First-principles data

1. wurtzite aluminum nitride, defect pair of a boron-for-aluminum substitution and a zirconium-for-aluminum substitution (BAl–ZrAl), charge 0, spin 1/2, about C1 symmetry, nucleus: Al with 4 N at 1.87 to 1.91 Å, 3.03 Å from the atom with the most spin: PBEsol on HSE06 geometries (remark: the isotropic part lacks core polarization) isotropic component of the aluminum-27 hyperfine interaction 48.6 MHz, ²⁷Al dipolar hyperfine coupling b (A<sub>∥</sub> = a<sub>iso</sub> + 2b) 0.29 MHz